First-principles data

| Formula | Theory | Remark | Result |
|---|---|---|---|
| amorphous Sc0.6Ga0.4O1.5/4H-SiC insulator-semiconductor interface | r2SCAN with hybrid band edges | a learned potential made the glass; this method failed a lab check: barrier for electrons | electron barrier 0.122 eV |
| tetragonal ZnSnAs2 (101) on trigonal MgBr2 (0001) | r2SCAN+rVV10 with HSE06 band edges | - | valence offset (film less substrate) 2.98 eV; conduction offset (film less substrate) -1.84 eV |
| P-3m1 HfS2(0001) on P21/c LaVO4(010) | r2SCAN+rVV10 | - | work of separation 0.274 J/m²; shortest distance across 2.83 Å; interface dipole -0.138 eV |
| fcc Pt (110)/tetragonal TaTe4 (110) interface | r2SCAN+rVV10 | - | work of separation 1.99 J/m²; shortest distance across 2.50 Å; contact potential 1.59 eV |
| orthorhombic Ca2Ge (100)/cubic BaSe (100) interface | r2SCAN+rVV10 | - | work of separation 0.996 J/m²; shortest distance across 2.78 Å; interface dipole -0.00115 eV |
| tetragonal Ba3SiO5 (001)/tetragonal Ba2HfS4 (001) interface | r2SCAN+rVV10 | - | work of separation 0.790 J/m²; shortest distance across 2.40 Å; interface dipole -1.51 eV |
| monoclinic Cu2SiS3 (010)/rock-salt LiI (110) interface, fit 2 | r2SCAN+rVV10 | - | work of separation 0.317 J/m²; shortest distance across 2.42 Å; interface dipole 0.634 eV |
| orthorhombic Cu2GeTe3 (010)/tetragonal Ba3In2O6 (001) interface | r2SCAN+rVV10 | this method failed a lab check: work of separation | work of separation 0.415 J/m² |
| Sr (111) on a Li2O (111) substrate | r2SCAN+rVV10 | this method failed a lab check: a work of adhesion's change between two substrates | work of separation 0.260 J/m²; work of adhesion (at most twice the metal's surface energy) 0.256 J/m²; contact angle 114 degrees |
| orthorhombic FeAl3Si2 (110)/rhombohedral Al2O3 (0001) Schottky contact | r2SCAN+rVV10 with HSE06 band edges | this method failed a lab check: a barrier's change between two metals on one substrate | electron barrier 3.67 eV; hole barrier 4.53 eV |
| rhombohedral LiRhO2 (0001)/monoclinic BiVO4 (11-1) interface | r2SCAN+rVV10 | - | work of separation 1.31 J/m²; shortest distance across 1.86 Å; interface dipole -1.56 eV |
| fcc Rh (110)/rhombohedral LaAlO3 (10-14) Schottky contact | r2SCAN+rVV10 with HSE06 band edges | this method failed a lab check: a barrier's change between two metals on one substrate | electron barrier 1.75 eV; hole barrier 3.50 eV |